According to BLYP, a (10-10)-cut slab of Hf<sub>2</sub>Mn<sub>3</sub>Fe (~12 Å thick, indexed on the ordered crystal's axes, outermost Mn replaced by Ti) has a density of electronic states g(E) within roughly 0.2 eV on either side of the Fermi level of 1.156 states/eV per atom, a spin polarisation in the vicinity of the Fermi level of 10.36 % and a maximum atom-resolved spin moment of 1.586 Bohr magnetons.
At the PBEsol+SOC level, Pd<sub>V</sub> in zircon scandium vanadate (1 in every 8 substituted) shows a net spin magnetization integrated over the cell of 1.002 Bohr magnetons, a maximum atom-resolved spin moment of 0.375 Bohr magnetons and a largest orbital moment magnitude on any atom of 0.227 Bohr magnetons.
According to WC, a (101)-oriented Ba<sub>2</sub>CaCu<sub>2</sub>ZnO<sub>6</sub> surface in P4/mmm (11.0 Å thick film) has a γ<sub>surf</sub> of 0.85 J/m2.
At the DFT-PBEsol level, Ta<sub>5</sub>Mo<sub>3</sub> in C2/m shows a bulk modulus B of 233 GPa.